First-principles data

Formula & Space group & System & Method & Isotropic HFCC for ¹³C [MHz] & ¹³C anisotropic hyperfine parameter b (A∥ = a + 2b) [MHz] & net unpaired spin inside the atomic Voronoi polyhedron [electrons] \\
\hline
diamond (carbon) & - & substitutional Li dopant, charge 0, spin 3/2, about C3v symmetry, nucleus: C with 4 C at 1.53 to 1.55 Å, 2.33 Å from the atom with the most spin, mean of 3 alike & DD-PBE0 on HSE06 geometries & 10.8 & 2.07 & 0.044 \\
4H-silicon carbide & P6₃mc & substitutional Rh on the Si site, 4H polytype, charge -2, spin 3/2, on the hexagonal site of Si, about C3v symmetry, nucleus: C with 3 Si at 1.82 Å and 1 Rh at 2.09 Å, 2.09 Å from the atom with the most spin & DD-PBE0 on HSE06 geometries & 5.90 & 3.72 & 0.166 \\